1. Na₄SSe in P4/mmm: LAK (remark: doubtful: it includes the strain energy of another functional's geometry) E_form -1.29 eV atom⁻¹